Simulation summary

## AgSnF5 (C2/c), electrons
r2SCAN + SOC results
maximum PF/τ at room temperature: 3.1 ×10¹⁰ W/(m K² s)
maximum PF/τ at 600 K: 8.5 ×10¹⁰ W/(m K² s)
maximum PF/τ at 900 K: 15 ×10¹⁰ W/(m K² s)